DFT results

W_2 cluster on the clean wurtzite ZnO(10-10) surface, lowest form found, unreacted with the surface
functional: DFT-PBEsol
remark: the same calculation in r2SCAN+rVV10 missed its lab check; rests on an intact structure that is metastable against reacting with the surface
energy per atom to break the cluster up completely into isolated adatoms on the surface: 2.25 eV
energy to remove one atom from the cluster as an isolated adatom: 4.49 eV
E<sub>f</sub>/atom, referenced to the bulk metal: 4.03 eV
average energy per atom needed to remove all atoms of the cluster from the surface to vacuum as free atoms: 5.11 eV